| crystal | system | functional | remark | result |
|---|---|---|---|---|
| the reaction C2H5* + O* → C2H4* + OH* on Ni(111) | - | r2SCAN+rVV10//rev-vdW-DF2 | not checked against measurements | reaction energy relative to isolated adsorbed species, without coadsorbate interactions -0.29 eV |
| amorphous Si3N4, surface groups: 4.3 NH2/nm² + 4.3 NH/nm² | reaction NMe3 → C3H9N* (in which the surface's N-Si bond parts; NMe3 = trimethylamine), 1.16 nm² supercell | r2SCAN+rVV10 | not checked against measurements; its edge-sharing tetrahedra may be unusually reactive; one patch of a glass that a learned potential made; other bonds change too; the slab has a lower form | reaction energy to the adsorbed products, relative to the separated reactants -0.53 eV |
| H atom transfer from adsorbed CH3CH2CH3 to the Si-terminated (112) surface of tetragonal MoSi2, leaving CH3CH2CH2* | - | r2SCAN+rVV10//rev-vdW-DF2 | not checked against measurements | reaction energy relative to isolated adsorbed species, without coadsorbate interactions -0.91 eV |
| CH2CH(CH2)O* → CH2CH(CH)O* + H* on Ir(111) | - | RPBE//rev-vdW-DF2 | not checked against measurements | reaction energy relative to isolated adsorbed species, without coadsorbate interactions 0.51 eV |
| the reaction RhCl(CO)2* + BH2* → Rh(CO)2* + BH2Cl* on Rh(111) | - | optB88-vdW//rev-vdW-DF2 | this method puts whole depositions too far uphill | reaction energy relative to isolated adsorbed species, without coadsorbate interactions 0.25 eV |
| carbon-doped oxide (SiCOH) with one CH3 per Si (amorphous Si22C22O33H66 model) | reaction Si-CH3 + H2 → Si-H + CH4 of one molecule with one Si-CH3 bond, one site picked for a low-lying TS, d(Si–C) = 1.86 Å, attacked Si bound to 2 O + 2 C, leaving C to 3 H + 1 Si, ∠Si–C–X = 110°, 111°, 112° | r2SCAN on r2SCAN+rVV10 geometries | the same calculation in r2SCAN+rVV10 missed its lab check on reaction energies; the glass is a bond-switching model | reaction energy ΔE (from the isolated molecule and bare glass, byproduct released as gas, negative if favorable) -0.18 eV |
| surface reaction Ta(NH)Cl(a) → TaNCl(a) + H(a) on the N termination of ε-TaN(10-11) | - | rev-vdW-DF2 | this method puts whole depositions too far uphill | reaction energy relative to isolated adsorbed species, without coadsorbate interactions -0.71 eV |
| the reaction Ru(CH2CHCH2)(CH2CHCH)* → Ru(CH2CHCH2)* + CH2CHCH* on Ru(0001) | - | optB88-vdW//rev-vdW-DF2 | this method puts whole depositions too far uphill | reaction energy relative to isolated adsorbed species, without coadsorbate interactions 0.12 eV |
| amorphous SiO2 with an areal OH density of 4.1 groups/nm² | reaction O-H* + O-SiHCl2* → (O)2SiHCl* + HCl (later ligand exchange; following O-H* + SiHCl3 → O-SiHCl2* + HCl; the grafted Si is bonded to one O of the surface), 1.45 nm² surface cell | RPBE//r2SCAN+rVV10 | not checked against measurements; one patch of a glass that a learned potential made | reaction energy to the separated products 0.14 eV; E_rxn, adsorbed final state, no desorption 0.10 eV; E_des (product) 0.05 eV |
| surface reaction SiFI_ads → SiF_ads + I_ads on C54-type TiSi2(131) terminated by both Si and Ti atoms (axis convention a < b < c) | - | rev-vdW-DF2 | not checked against measurements | reaction energy relative to isolated adsorbed species, without coadsorbate interactions -0.24 eV |
| reaction Ru(chd)(CO)2* → Ru(CO)2* + chd* on Al-terminated RuAl(100) | chd: 1,3-cyclohexadiene | optB88-vdW//rev-vdW-DF2 | this method puts whole depositions too far uphill | reaction energy relative to isolated adsorbed species, without coadsorbate interactions -0.43 eV |
| *CH3C(CH)OH → *CH3C(CH)O + *H on NiSi2(111) (Si-terminated) | - | r2SCAN+rVV10//rev-vdW-DF2 | not checked against measurements | reaction energy relative to isolated adsorbed species, without coadsorbate interactions -0.79 eV |
| dissociation of adsorbed CH2NH2 into adsorbed CH2NH and H on the Al/Sc-terminated Al3Sc(111) surface | - | RPBE//rev-vdW-DF2 | not checked against measurements | reaction energy relative to isolated adsorbed species, without coadsorbate interactions -0.36 eV |
| Co(PF3)2* dissociation to Co(PF3)* + PF3* on CoSi2(111)-Si | - | rev-vdW-DF2 | this method puts whole depositions too far uphill | reaction energy relative to isolated adsorbed species, without coadsorbate interactions -0.72 eV |
| wurtzite CoO(0001) with 5.7 bridging OH per nm² (a model of cobalt's native oxide) | reaction [C6H5N]H* + MoCl5 → [C6H5N]MoCl4* + HCl at a full inhibitor layer of aniline (bound by aniline + OH* → C6H6N* + H2O; 3.6 per nm²), 1.40 nm² cell | optB88-vdW//r2SCAN+rVV10 | not checked against measurements; the separated products may be too high; this method nearly closes the oxide's gap | net reaction energy with reactants and products at infinite separation -0.48 eV |
| CHNH* → CNH* + H* on Mo(111) | - | optB88-vdW//rev-vdW-DF2 | not checked against measurements | reaction energy relative to isolated adsorbed species, without coadsorbate interactions -0.41 eV |
| otherwise H-covered Ge(001)-2×1, strained by −3.0% in its plane | reaction Cl* + H* → HCl(g) (recombinative desorption) with one atom from each of two neighbouring top atoms that aren't dimerised (GeH-Cl and GeH-H), 2.41 nm² cell | HSE06-D3(BJ)//r2SCAN+rVV10 with a ωB97M-V cluster correction | not checked against measurements | reaction energy to the separated products 0.55 eV; E_rxn, adsorbed final state, no desorption 0.40 eV; E_des (product) 0.15 eV |
| a-Si:H with C_H = 10 at.% (simulation cell: H12Si108) | reaction Si-H + H2O → Si-OH + H2 of one molecule with one Si-H bond, at one 1.49 Å bond picked as typical, with the attacked Si bonded to H at 1.49, H at 1.49, Si at 2.34 and Si at 2.36 Å, and the leaving H to 1 Si | PBE0-D3(BJ) on r2SCAN+rVV10 geometries | the same calculation in r2SCAN+rVV10 missed its lab check on reaction energies; a learned potential made the glass; some cells of the glass have a lower form | reaction energy ΔE (from the isolated molecule and bare glass, byproduct released as gas, negative if favorable) -0.46 eV |
| amorphous BN with sp² bonding | reaction B-N + H2 → B-H + H-N of one molecule with one B-N bond, one site selected for a low-lying transition state and product, d(B–N) = 1.51 Å, ∠B–N–B = 105° and 135° involving this bond, attacked B with 3 N neighbors, leaving N with 3 B | PBE0-D3(BJ) on r2SCAN+rVV10 geometries | the same calculation in r2SCAN+rVV10 missed its lab check on reaction energies; the glass is a bond-switching model | energy of reaction from the separated gas molecule and glass, negative when energetically favored -2.68 eV |
| *Al(C2H5)2 + *TiI4 → *Al(C2H5)2I + *TiI3 on Al-terminated Al3Ti(110) | - | optB88-vdW//rev-vdW-DF2 | this method puts whole depositions too far uphill | reaction energy relative to isolated adsorbed species, without coadsorbate interactions 0.04 eV |
| transfer of SiH from adsorbed cyclo[C(CH2CH3)(SiH)CHCHCHCH] to the (Ni,Si)-terminated (111) face of NiSi to leave an adsorbed EtCp ligand | - | optB88-vdW//rev-vdW-DF2 | not checked against measurements; the surface itself rearranges | reaction energy relative to isolated adsorbed species, without coadsorbate interactions -0.90 eV |
| a-Al2O3 slab with 7.2 surface OH per nm² | reaction O-[C3H9Si]* + Mo(NMe2)4 → O-Mo(NMe2)3* + [C3H9Si]NMe2 (Mo(NMe2)4 = tetrakis(dimethylamido)molybdenum) at a full inhibitor layer of (dimethylamino)trimethylsilane (bound by SiMe3(NMe2) + H* → SiC3H9* + C2H7N; 2.7 per nm²), less one molecule per cell,, 1.11 nm² supercell | rev-vdW-DF2//r2SCAN+rVV10 | not checked against measurements; one patch of a glass that a learned potential made; the slab has a lower form | reaction energy to the adsorbed products, relative to the separated reactants 0.08 eV |
| surface reaction Mo(OH)Cl2(ads) → MoCl2(ads) + OH(ads) on Mo/N-terminated β-Mo2N(001) | - | rev-vdW-DF2 | this method puts whole depositions too far uphill | reaction energy relative to isolated adsorbed species, without coadsorbate interactions 0.22 eV |
| Pt(111) (clean surface) | reaction Mo(cht)(CO)3 → Mo(cht)(CO)2* + CO* (Mo(cht)(CO)3 = tricarbonyl(cycloheptatriene)molybdenum), 1.07 nm² supercell | rev-vdW-DF2//r2SCAN+rVV10 | not checked against measurements; its electronic state is in doubt | ΔE_rxn (separated reactants → adsorbed products, surface annealed) -3.47 eV |
| otherwise clean Si(001)-2×1 | reaction SiH2* → SiH* + H* (decomposition of an adsorbed fragment; the group's H moves to a surface Si atom that is bonded to its site) bridging neighbouring atoms of two dimers in one row (Si and Si), 2.36 nm² cell | RPBE//r2SCAN+rVV10 | not checked against measurements; the reference surface relaxed to a lower form | energy change of the reaction -0.01 eV; ΔEr to the product at the lowest-energy site found -0.48 eV |
| dissociation of adsorbed AlHF into adsorbed AlH and F on the Al/Ir-terminated IrAl(110) surface | - | optB88-vdW//rev-vdW-DF2 | this method puts whole depositions too far uphill; a bond is so stretched that an adsorbate may be little more than its pieces | reaction energy relative to isolated adsorbed species, without coadsorbate interactions 1.42 eV |
| Cu(111) (clean surface) | reaction CH3O3S* → CH3O2S* + O* at a full inhibitor layer of methanesulfonic acid (bound by MeSO3H → CH3SO3* + ½ H2; 5.4 per nm²), 1.48 nm² supercell | rev-vdW-DF2//r2SCAN+rVV10 | r2SCAN+rVV10 missed its lab check on layers' densities and losses; other bonds change too; the initial surface has a lower form; the products may lie far above their lowest places | ΔE_rxn to the adsorbed products 0.69 eV |
| otherwise clean Si(001)-2×1 with one Ge atom replacing the atom at the nearest equivalent top site not bonded to the site | reaction H* + H* → H2(g) (recombinative desorption) at neighbouring atoms of two dimers in one row (Si-H and Si-H), 2.36 nm² surface cell | rev-vdW-DF2//r2SCAN+rVV10 | not checked against measurements; a bare dimer is flat rather than buckled in some state | reaction energy to the separated products 1.49 eV; E_rxn, adsorbed final state, no desorption 1.95 eV |
| dissociation of adsorbed CH3 into adsorbed CH2 and H on the Al/Rh-terminated RhAl(110) surface | - | optB88-vdW//rev-vdW-DF2 | not checked against measurements | reaction energy relative to isolated adsorbed species, without coadsorbate interactions 0.32 eV |
| CH3CH(CH2)CH3 ligand loss from Al(CH3CH(CH2)CH3)I* to give AlI* and CH3CH(CH2)CH3* on the Al-terminated γ-TiAl(110) surface | - | r2SCAN+rVV10//rev-vdW-DF2 | this method puts whole depositions too far uphill; the slab's lower magnetic state isn't used | reaction energy relative to isolated adsorbed species, without coadsorbate interactions 0.39 eV |
| hydrogenated amorphous silicon carbonitride (a-SiCN:H, 39 at.% H, Si36N22C28H54 cell) | reaction Si-C + NH3 → Si-NH2 + H-C of one molecule with one Si-C bond, single site selected for a low product, r(Si–C) = 1.89 Å, 1 H + 1 N + 2 C on the attacked Si, 1 H + 3 Si on the leaving C, angles to the bond 90°/110°/146° | PBE0-D3(BJ) on r2SCAN+rVV10 geometries | the same calculation in r2SCAN+rVV10 missed its lab check on reaction energies; the glass is a bond-switching model | energy of reaction from the separated gas molecule and glass, negative when energetically favored -1.52 eV |
| dissociation of adsorbed CH2OH into adsorbed CHOH and H on the Co/Si-terminated CoSi(100) surface | - | optB88-vdW//rev-vdW-DF2 | not checked against measurements | reaction energy relative to isolated adsorbed species, without coadsorbate interactions 0.32 eV |